First-principles data

| Formula | Space group | Case | Functional | Remark | Result |
|---|---|---|---|---|---|
| Ti4FeAu | P4/mmm | - | SevenNet-0 (machine-learned potential) | - | arithmetic mean of the Voigt and Reuss shear moduli 29.45 GPa; polycrystalline Young's modulus (Hill) 82.73 GPa; elastic tensor component C11 178.6 GPa; elastic tensor component C12 117.2 GPa; elastic tensor component C13 135.7 GPa; elastic tensor component C33 166.2 GPa |
| Ru7Co | Fm-3m, #225 | - | HSE03 | doubtful | arithmetic mean of the Voigt and Reuss shear moduli 223.1 GPa; polycrystalline Young's modulus (Hill) 549.4 GPa; elastic tensor component C44 268.6 GPa; VRH Poisson's ratio 0.232; longitudinal wave speed c_L in a polycrystal 7.206 km s⁻¹; polycrystalline transverse sound velocity 4.258 km s⁻¹ |
| TaFe4Zn | F-43m, #216 | - | MACE-MPA-0 (machine-learned potential) | - | arithmetic mean of the Voigt and Reuss shear moduli 81.90 GPa; polycrystalline Young's modulus (Hill) 214.1 GPa; elastic tensor component C11 277.3 GPa; elastic tensor component C12 138.5 GPa; elastic tensor component C44 91.46 GPa; VRH Poisson's ratio 0.307 |
| C6H12N2S4 | P-1, #2 | - | PBEsol+D3(BJ) | - | arithmetic mean of the Voigt and Reuss shear moduli 9.33 GPa; polycrystalline Young's modulus (Hill) 23.97 GPa; VRH Poisson's ratio 0.285 |
| In2Ge | Fm-3m, #225 | - | DFT (PBEsol) | - | arithmetic mean of the Voigt and Reuss shear moduli 4.13 GPa; polycrystalline Young's modulus (Hill) 12.06 GPa; elastic tensor component C11 57.11 GPa; elastic tensor component C12 45.71 GPa; elastic tensor component C44 3.32 GPa; VRH Poisson's ratio 0.459 |
| Ni3AuSn2 | P3m1, #156 | - | MACE-MPA-0 (machine-learned potential) | - | arithmetic mean of the Voigt and Reuss shear moduli 42.10 GPa; polycrystalline Young's modulus (Hill) 111.4 GPa; highest Γ-point phonon frequency of the simulation cell 249.8 cm^-1; total energy minus that of the P6/mmm configuration in which 67% of pairs are unlike -37.19 meV per atom; VRH Poisson's ratio 0.323; longitudinal wave speed c_L in a polycrystal 4.019 km s⁻¹ |
| Ta3RhCo4Ir4 | P2/m | - | PET-OMat-S (machine-learned potential) | - | arithmetic mean of the Voigt and Reuss shear moduli 159.1 GPa; polycrystalline Young's modulus (Hill) 398.6 GPa; VRH Poisson's ratio 0.253; longitudinal wave speed c_L in a polycrystal 5.394 km s⁻¹; polycrystalline transverse sound velocity 3.102 km s⁻¹; θ_D^el 427.4 K |
| BeZnTe2 | Pm, #6 | Pm order with 58% unlike pairs | MACE-MPA-0 (machine-learned potential) | - | arithmetic mean of the Voigt and Reuss shear moduli 26.91 GPa; polycrystalline Young's modulus (Hill) 69.23 GPa; highest Γ-point phonon frequency of the simulation cell 475.9 cm^-1; relative energy E_rel (reference: Pna21 ordering) 11.24 meV per atom; VRH Poisson's ratio 0.286; longitudinal wave speed c_L in a polycrystal 4.162 km s⁻¹ |
| MgAl2P2 | P63/mmc, #194 | on the lattice of MgIn2P2 | r2SCAN meta-GGA | - | arithmetic mean of the Voigt and Reuss shear moduli 25.39 GPa; polycrystalline Young's modulus (Hill) 62.19 GPa; elastic tensor component C11 84.07 GPa; elastic tensor component C12 28.81 GPa; elastic tensor component C13 4.15 GPa; elastic tensor component C33 96.91 GPa |
| CsY5S8 | C2/m | - | MACE-MPA-0 (machine-learned potential) | - | arithmetic mean of the Voigt and Reuss shear moduli 20.51 GPa; polycrystalline Young's modulus (Hill) 51.37 GPa; VRH Poisson's ratio 0.253; longitudinal wave speed c_L in a polycrystal 4.180 km s⁻¹; polycrystalline transverse sound velocity 2.405 km s⁻¹; θ_D^el 262.2 K |
| Sr2SnSb2 | Cmc21 | - | r2SCAN meta-GGA | - | arithmetic mean of the Voigt and Reuss shear moduli 14.60 GPa; polycrystalline Young's modulus (Hill) 38.28 GPa; VRH Poisson's ratio 0.311; longitudinal wave speed c_L in a polycrystal 3.228 km s⁻¹; polycrystalline transverse sound velocity 1.690 km s⁻¹ |
| MgCeNi2P2 | P-3m1, #164 | - | SevenNet-l3i5 (machine-learned potential) | - | arithmetic mean of the Voigt and Reuss shear moduli 46.48 GPa; polycrystalline Young's modulus (Hill) 124.8 GPa; elastic tensor component C11 237.9 GPa; elastic tensor component C12 114.3 GPa; elastic tensor component C13 107.3 GPa; elastic tensor component C33 130.0 GPa |
| Sr2GeO2Se2 | C2/m, #12 | - | MACE-MPA-0 (machine-learned potential) | - | arithmetic mean of the Voigt and Reuss shear moduli 21.01 GPa; polycrystalline Young's modulus (Hill) 55.54 GPa; VRH Poisson's ratio 0.322; longitudinal wave speed c_L in a polycrystal 3.982 km s⁻¹; polycrystalline transverse sound velocity 2.042 km s⁻¹; θ_D^el 248.4 K |
| Ti3In2 | R-3m, #166 | - | PET-OMat-S (machine-learned potential) | - | arithmetic mean of the Voigt and Reuss shear moduli 34.61 GPa; polycrystalline Young's modulus (Hill) 92.60 GPa; elastic tensor component C11 168.9 GPa; elastic tensor component C12 77.46 GPa; elastic tensor component C13 53.54 GPa; elastic tensor component C33 153.8 GPa |
| ordered MgSn0.5Si0.5N2 | I-42m, #121 | - | MACE-MPA-0+D3(BJ) (machine-learned potential) | - | arithmetic mean of the Voigt and Reuss shear moduli 73.87 GPa; polycrystalline Young's modulus (Hill) 189.7 GPa; elastic tensor component C11 196.0 GPa; elastic tensor component C12 127.0 GPa; elastic tensor component C13 111.9 GPa; elastic tensor component C33 221.9 GPa |
| CdH12TeO9 | R3, #146 | - | r2SCAN meta-GGA | - | arithmetic mean of the Voigt and Reuss shear moduli 10.14 GPa; polycrystalline Young's modulus (Hill) 27.67 GPa; elastic tensor component C11 66.16 GPa; elastic tensor component C12 37.98 GPa; elastic tensor component C13 18.15 GPa |